Simulation summary

(001) monoclinic Al4FeGd surface (space group No. 11) / r2SCAN / work function 4.15 eV